Computed values

ZnMoO4 (zinc molybdate) [No. 13], Na atom occupying a Mo lattice site (NaMo), 1 in 4 by DFT-HSE06 => calculated electronic gap between occupied and empty levels 0.196 eV, total spin magnetic moment of the cell 5 μB, max. atomic spin moment ms 0.918 μB